(100)-oriented Rb5Cl4I surface (C2/m), 6.8 Å film | HSE12s | calculated band gap Eg: 4.21 eV